First-principles data

formula; case; method; remark; thermochemical threshold energy at 0 K [eV]
gas-phase dissociative electron attachment e⁻ + Ru(Me-amd)(CO)2 → Ru(CO)2⁻ + Me-amd; Me-amd: N,N'-dimethylacetamidinato; B2GP-PLYP-D3(BJ)//ωB97X-D3(BJ); not checked against measurements; 2.65
electron-induced dipolar dissociation of gaseous CoOF2 into F⁻ and CoOF⁺; -; B2GP-PLYP-D3(BJ)//ωB97X-D3(BJ); "not checked against measurements; a ground state's spin is unsure"; 11.80